Calculated properties

compound	system	theory	E_vac − E_CBM [eV]
rocksalt FNa(001) slab	4.7 Å slab	DFT (PBE)	1.29